DFT results

SnMo2ZrSe8 (space group P2/m, monoclinic), under 1 GPa pressure by r2SCAN+rVV10 => volume per atom 23 Å3/atom
Pb3ZrTi2O9 (space group Pm), +1.6% uniaxial strain along [001] by r2SCAN => longest center-to-vertex distance in the Zr coordination polyhedron 2.424 Å, mean ε_trans -0.405 %